Simulation summary

## CoNb$_{3}$S$_{6}$ (No. 182), cadmium dopant on a cobalt site (CdCo), 1/4 substitution
r2SCAN results
density of states within about 0.4 eV of the Fermi level: 0.374 states/eV per atom

## Y$_{3}$Al$_{4}$Ge$_{2}$ (No. 157), gallium dopant on a germanium site (GaGe), 1/6 substitution
HSE06 results
density of states within about 0.4 eV of the Fermi level: 0.335 states/eV per atom

## 1T-NbSe$_{2}$ (No. 164), nickel dopant on a niobium site (NiNb), 1/9 substitution
rVV10 results
density of states within about 0.4 eV of the Fermi level: 0.568 states/eV per atom

## La$_{4}$InCl$_{5}$ (No. 2), sulfur dopant on a chlorine site (SCl) (site 2 of 3), 1/20 substitution
r2SCAN results
density of states within about 0.4 eV of the Fermi level: 0.481 states/eV per atom

## TaV$_{2}$Ga (No. 123), lead dopant on a gallium site (Pb$_{Ga}$), 1/8 substitution
PBEsol results
density of states within about 0.4 eV of the Fermi level: 0.859 states/eV per atom

## La$_{3}$Al$_{2}$O$_{7}$ (No. 139), indium dopant on an aluminum site (InAl), 1/8 substitution
PBEsol results
density of states within about 0.4 eV of the Fermi level: 0.174 states/eV per atom

## Mg$_{8}$Rh$_{2}$Au (No. 12)
HSE06 results
density of states within about 0.4 eV of the Fermi level: 0.288 states/eV per atom

## Nb$_{7}$C$_{3}$N$_{4}$ (No. 187), phosphorus dopant on a nitrogen site (PN) (site 2 of 2), doped with 25% phosphorus
r2SCAN results
density of states within about 0.4 eV of the Fermi level: 0.477 states/eV per atom

## Zr$_{6}$MnIn$_{2}$ (No. 189)
HSE06 results
density of states within about 0.4 eV of the Fermi level: 0.752 states/eV per atom

## Sr$_{2}$Pt$_{4}$GaAl$_{3}$ (No. 21)
PBEsol results
density of states within about 0.4 eV of the Fermi level: 0.488 states/eV per atom

## Ti2NbMoSe8 (P1), Bi substituting for Se (site 1 of 4), 1 in 32
BEEF-vdW results
density of states within about 0.4 eV of the Fermi level: 0.611 states/eV per atom

## Fe$_{5}$Co$_{3}$B$_{8}$ (No. 6)
r2SCAN results
density of states within about 0.4 eV of the Fermi level: 0.526 states/eV per atom
spin polarisation near the Fermi level: -41.99 %
largest spin moment on one atom: 1.652 μB

## BaPtBiO6 (P312), neutral Bi interstitial, 27-atom cell
PBEsol results
density of states within about 0.4 eV of the Fermi level: 0.018 states/eV per atom

## Mg6Sn5Bi (C2/m), neutral Mg vacancy (next to 2 Bi, 4 Mg and 6 Sn), 24-atom cell
r2SCAN results
density of states within about 0.4 eV of the Fermi level: 0.377 states/eV per atom

## La2Cu2O5 (Pbam), W substituting for La, 1 in 8
HSE06 results
remark: doubtful: the run may have ended in a false, metastable or unconverged electronic or spin state
density of states within about 0.4 eV of the Fermi level: 0.128 states/eV per atom

## GdYPd6In (P3m1)
LDA+U+SOC results
density of states within about 0.4 eV of the Fermi level: 0.379 states/eV per atom
largest spin moment on one atom: 6.869 μB
largest orbital moment on one atom, in size: 0.011 μB

## Cu$_{3}$AsS$_{4}$ (No. 121), phosphorus dopant on an arsenic site (PAs), 1/4 substitution
PBEsol results
density of states within about 0.4 eV of the Fermi level: 0.225 states/eV per atom

## Heusler TiCu$_{2}$Al, indium dopant on an aluminum site (InAl), 1/8 substitution
r²SCAN-L results
density of states within about 0.4 eV of the Fermi level: 0.465 states/eV per atom

## ZrNbIr$_{10}$ (No. 12)
PBEsol results
density of states within about 0.4 eV of the Fermi level: 0.759 states/eV per atom
shear modulus (Hill average): 200.8 GPa
Young's modulus (Hill average): 502.2 GPa
highest zone-centre vibration of the computed cell: 240.4 cm⁻¹
energy of mixing from NbIr5 and ZrIr5 in the Cmmm structure: 2.403 meV/atom
Poisson's ratio (Hill average): 0.250

## MgLa$_{2}$MoO$_{6}$ (No. 148), hafnium dopant on a lanthanum site (HfLa), 1/6 substitution
r²SCAN+rVV10 results
density of states within about 0.4 eV of the Fermi level: 0.227 states/eV per atom
spin polarisation near the Fermi level: 99.95 %
net spin moment of the cell: 7 μB
largest spin moment on one atom: 1.831 μB

## Ba$_{2}$AuSb (No. 123), strontium dopant on a barium site (SrBa), doped with 12.5% strontium
r2SCAN results
density of states within about 0.4 eV of the Fermi level: 0.335 states/eV per atom

## Pt$_{3}$Ni$_{5}$ (No. 12), lead dopant on a platinum site (PbPt) (site 2 of 2), 1/9 substitution
WC results
density of states within about 0.4 eV of the Fermi level: 1.427 states/eV per atom
spin polarisation near the Fermi level: -53.98 %
net spin moment of the cell: 11.22 μB
largest spin moment on one atom: 0.723 μB

## Ru2RhCo5 (P3m1), Fe substituting for Ru (site 1 of 2), 25% Fe
r2SCAN results
density of states within about 0.4 eV of the Fermi level: 0.967 states/eV per atom
spin polarisation near the Fermi level: -30.46 %
net spin moment of the cell: 22.15 μB
largest spin moment on one atom: 2.975 μB

## PtZn$_{4}$Co$_{4}$ (No. 8)
PBEsol results
density of states within about 0.4 eV of the Fermi level: 1.023 states/eV per atom
spin polarisation near the Fermi level: -66.63 %
largest spin moment on one atom: 1.414 μB